PbNbCSn (space group R3m) by vdW-DF-C09 -> DOS within ~0.2 eV of E_F 0.522 states/eV per atom, average Fermi velocity 6.394 10⁵ m/s
PtFeNi6 (space group Fm-3m) by DFT-PBEsol -> DOS within ~0.2 eV of E_F 1.146 states/eV per atom, spin polarization around the Fermi energy -68.21 %, highest spin magnetic moment among all atomic sites 2.966 μB
rock-salt scandium antimonide (space group Fm-3m) by DFT-PBE -> DOS within ~0.2 eV of E_F 0.181 states/eV per atom, average Fermi velocity 7.012 10⁵ m/s
rock-salt tin antimonide, +2% [111] uniaxial strain by optB86b-vdW (remark: doubtful: the k-mesh, or the interpolation on it, may be too coarse) -> DOS within ~0.2 eV of E_F 0.482 states/eV per atom, average Fermi velocity 13.01 10⁵ m/s
ordered Hf0.25Ti0.75N (space group P-6m2) by WC (remark: doubtful: the k-mesh, or the interpolation on it, may be too coarse) -> DOS within ~0.2 eV of E_F 0.324 states/eV per atom
AsNbTe4 (space group Cmmm), at 0.5 GPa by DFT-r2SCAN (remark: doubtful) -> DOS within ~0.2 eV of E_F 0.378 states/eV per atom
Ru2Cu3Al3 (space group P-6m2) by DFT (LDA) -> DOS within ~0.2 eV of E_F 0.429 states/eV per atom
B2 AlPd, under uniaxial strain of +1.6% in the [110] direction, other dimensions fixed by DFT-PBE -> DOS within ~0.2 eV of E_F 0.329 states/eV per atom, E(ε) − E(0) 2.539 meV atom⁻¹, uniaxial stress (tension positive) 3.497 GPa
ordered Si0.5Sn0.5 (space group P-3m1) by PW91 -> DOS within ~0.2 eV of E_F 0.288 states/eV per atom
SnGeSe4 (space group P-3m1) by rev-vdW-DF2 -> DOS within ~0.2 eV of E_F 0.266 states/eV per atom
HfNb2CN2 (space group P-3m1) by DFT-PBE -> DOS within ~0.2 eV of E_F 0.362 states/eV per atom, polarization-averaged intraband plasma energy 6.954 eV, intraband plasma energy for polarisation parallel to the basal plane 7.224 eV, ħω_p,c 6.382 eV, orientation-averaged ρλ product 7.846 10⁻¹⁶ Ω m², ρλ figure of merit for basal-plane transport 7.349 10⁻¹⁶ Ω m²
La2AgGa (space group P4/mmm), pressurized to 6 GPa by DFT-PBE (remark: doubtful: the average over energy may be far from the value at the Fermi level itself, and can even change the other way) -> DOS within ~0.2 eV of E_F 0.850 states/eV per atom
CuZnPI (space group Pmm2), pressurized to 1 GPa by DFT (LDA) -> DOS within ~0.2 eV of E_F 0.369 states/eV per atom, average Fermi velocity 4.535 10⁵ m/s
hcp Ag (space group P63/mmc), +1% uniaxial strain along [0001], other dimensions held by DFT (LDA) -> DOS within ~0.2 eV of E_F 0.286 states/eV per atom, E(ε) − E(0) 0.994 meV atom⁻¹, uniaxial stress (tension positive) 2.034 GPa
Pt2La (space group Fd-3m), in the unit cell of Mg2La by DFT-PBEsol (remark: doubtful) -> DOS within ~0.2 eV of E_F 0.539 states/eV per atom
NaCd2 (space group Fd-3m) by vdW-DF-cx (remark: doubtful) -> DOS within ~0.2 eV of E_F 0.330 states/eV per atom
In2NSb (space group R3m), under uniaxial strain of +1.5% in the [11-20] direction, other dimensions fixed by DFT-r2SCAN -> DOS within ~0.2 eV of E_F 0.295 states/eV per atom, E(ε) − E(0) 1.133 meV atom⁻¹, uniaxial stress (tension positive) 1.075 GPa
Ac2ZnPb (space group Fm-3m) by DFT-r2SCAN -> DOS within ~0.2 eV of E_F 0.853 states/eV per atom, average Fermi velocity 4.060 10⁵ m/s, G_VRH 17.04 GPa, aggregate Young's modulus Y (VRH) 45.33 GPa, second-order elastic constant C11 58.49 GPa, second-order elastic constant C12 37.59 GPa
ThRu2Ge2 (space group I4/mmm), +0.8% uniaxial strain along [110] by DFT-PBEsol -> DOS within ~0.2 eV of E_F 0.485 states/eV per atom, E(ε) − E(0) 0.857 meV atom⁻¹, uniaxial stress (tension positive) 1.982 GPa
SnMoS2Se2 (space group Cm) by rev-vdW-DF2 -> DOS within ~0.2 eV of E_F 0.364 states/eV per atom
Fe2Ni (space group I4/mmm), I4/mmm symmetry prior to optimization by DFT-r2SCAN -> DOS within ~0.2 eV of E_F 0.689 states/eV per atom, average Fermi velocity 4.206 10⁵ m/s, spin polarization around the Fermi energy -58.55 %, highest spin magnetic moment among all atomic sites 2.848 μB
Ag5CuGaSn (space group Pmm2) by WC -> DOS within ~0.2 eV of E_F 0.272 states/eV per atom
Ti4CN3 (space group C2/m) by DFT-PBEsol -> DOS within ~0.2 eV of E_F 0.358 states/eV per atom
WRuO4 (space group Cmmm), +1.2% (001) biaxial strain by DFT-PBEsol -> DOS within ~0.2 eV of E_F 0.461 states/eV per atom